* BaCuPO4 (space group I-4): GGA-PBEsol enthalpy of formation -2.11 eV/atom
* BaZnCu2P2 (space group P-3m1): WC (remark: doubtful: it includes the strain energy of another functional's geometry) enthalpy of formation -0.45 eV/atom